{"formula": "amorphous InGaZnO4", "case": "O atom (bonded to 2 Ga and 1 Zn; 2.23 Å from the defect) at interstitial H (charge -1; as a hydroxyl; nearest metals Zn at 2.3 Å, Zn at 2.5 Å, Zn at 2.6 Å, In at 2.7 Å and Ga at 3.3 Å)", "xc": "LAK on r²SCAN geometries", "remark": "such values missed their lab check; a learned potential made the glass; it may ionize in a larger cell; metals trap two of the electrons, and in HSE06 such forms are almost never as stable as charge +1", "¹⁷O quadrupole coupling constant (C_Q) [MHz]": 4.29}